Simulation summary

compound  space group  theory  remark  enthalpy of mixing ΔH_mix from the C2/m end members As2SSe2 and As2OSe2 [meV atom⁻¹]
As4SOSe4  Cm  r2SCAN+D3(BJ)  doubtful: the cell and its end members may not have kept one structure  24.76